Computed values

[transition-state theory on RPBE//r²SCAN+rVV10] OH-terminated α-cristobalite SiO2(101), 4.9 single SiOH/nm², reaction O-Fe(C5H5)* + H2O + H2O → O-Fe(OH)* + CpH + H2O (co-reactant's ligand exchange; following O-H* + FeCp2 → O-Fe(C5H5)* + CpH; the grafted Fe is bonded to one O and one OH of the surface), periodic surface cell, 1.63 nm² (remark: r2SCAN+rVV10 missed its lab check on barriers): log10 of the rate constant in s⁻¹ from the adsorbed state at 100 °C = 1.9, log10 of the rate constant in s⁻¹ from the adsorbed state at 200 °C = 4.0, log10 of the rate constant in s⁻¹ from the adsorbed state at 300 °C = 5.4, log10 of the rate constant in s⁻¹ from the adsorbed state at 400 °C = 6.4